First-principles data

gaseous SH(OiPr), name: hydrido(isopropoxo)sulfur
functional: ωB97X-D3(BJ)
Hirshfeld charge on the S atom: 0.01 e
Hirshfeld charge on the lone H on the central S: 0.05 e
Hirshfeld charge on the isopropoxo ligand: -0.06 e

gaseous S(OH)(OEt)⁺, doublet, cation of: ethoxo(hydroxo)sulfur
functional: ωB97X-D3(BJ)
Hirshfeld charge on the S atom: 0.57 e
Hirshfeld charge on the hydroxo ligand: 0.15 e
Hirshfeld charge on the ethoxo ligand: 0.28 e
Hirshfeld spin population on the S atom: 0.63
Hirshfeld spin population on the hydroxo ligand: 0.16
Hirshfeld spin population on the ethoxo ligand: 0.21

gaseous SO, name: sulfur monoxide
functional: ωB97X-D3(BJ)
Hirshfeld charge on the S atom: 0.20 e
Hirshfeld charge on the O atom: -0.20 e
Hirshfeld spin population on the S atom: 1.30
Hirshfeld spin population on the O atom: 0.70